First-principles data

r2SCAN molecular dynamics run on initially adsorbate-free Cu(111) slab with H added at an areal density of 6.1 nm⁻², recoil ejection of Cu from the surface, kick along the outward normal to the Cu atom, which has 9 Cu-Cu and 2 Cu-H bonds to the surface and lies 0.94 Å below the highest atom, 0.66 nm² cell at 0 K, one trajectory after a recoil of 5.279 eV, the departing fragment being the kicked atoms with any ligands that hung on them, less any that have broken away finished: height of the departing fragment above its starting position at 13.99 fs = 0.55 Å, height of the departing fragment above its starting position at 27.19 fs = 1.06 Å, height of the departing fragment above its starting position at 40.39 fs = 1.53 Å, height of the departing fragment above its starting position at 55.79 fs = 2.02 Å, height of the departing fragment above its starting position at 73.39 fs = 2.50 Å, height of the departing fragment above its starting position at 99.79 fs = 3.04 Å
r2SCAN molecular dynamics run on α-cristobalite SiO2(101) with 4.9 Si-CH3 per nm², recoil ejection of Si(CH3) from the surface, kick along the outward normal to the group Si(CH3) as a whole, which has 3 Si-O bonds to the surface and whose Si lies 2.42 Å below the highest atom, 1.63 nm² cell at 0 K, one trajectory after a recoil of 27.35 eV, the departing fragment being the kicked atoms with any ligands that hung on them, less any that have broken away finished: height of the departing fragment above its starting position at 259.41 fs = 3.50 Å, height of the departing fragment above its starting position at 302.91 fs = 4.01 Å